intermetallic BaMg₃In₉ (#12) / r²SCAN / volume: 26 Å³/atom
aluminum monoselenide (#186) / r2SCAN+rVV10 / volume: 25 Å³/atom
intermetallic CaMgIn₆ (#187) / r²SCAN / volume: 25 Å³/atom
calcium ruthenium fluoride CaRuF₆ (#149) / r²SCAN / volume: 14 Å³/atom